Formula, Symmetry, System, Functional, Remark, Result
rhombohedral Cu7S5SeTe, "R3m, no. 160", under 9 GPa pressure, r²SCAN, -, volume per atom 17 Å³ per atom
tetragonal Ru2PO5, "I41/amd, no. 141", -, WC, doubtful: it includes the strain energy of another functional's geometry, formation enthalpy -1.2 eV atom⁻¹
monoclinic CoI3 (cobalt iodide), "C2/m, no. 12", -1.6% uniaxial strain parallel to [010], r²SCAN+rVV10, -, calculated Eg^dir 0.898 eV
rhombohedral In4Te2SeS, "R3m, no. 160", -, rev-vdW-DF2, doubtful: the gap is so narrow that the bands may be crossed or inverted, calculated Eg^dir 0.043 eV